Simulation summary

Crystal  Case  Theory  Remark  Minimum lithium–carbon separation r_min [Å]  k_stretch(Li–C) for the nearest C [eV/Å²]  Distance between Li and its 2nd closest neighboring C atom [Å]  Radial Li–C force constant kr (2nd closest neighbouring C atom) [eV/Å²]  Distance from Li to each of its 3rd to 4th closest C neighbors [Å]  Li–C stretching force constant for the 3rd to 4th nearest C atoms [eV/Å²]
zinc-blende silicon carbide  Li replacing Si, net charge: -1, number of unpaired electrons: 2  r²SCAN  rough, as its electronic state depends on the k-points  1.97  4.4  2.02  2.7  2.14  2.1